Compound; Method; Remark; Thermochemical threshold Eth(0 K) [eV]
dissociation of an isolated WF3(OH) molecule into WF2(OH) and F⁻ upon capture of a free electron; B2GP-PLYP-D3(BJ)//ωB97X-D3(BJ); "not checked against measurements; a ground state's spin is unsure"; 2.20
gas-phase dissociative electron attachment e⁻ + AlCl(NMe2) → Al(NMe2) + Cl⁻; B2GP-PLYP-D3(BJ)//ωB97X-D3(BJ); not checked against measurements; -0.18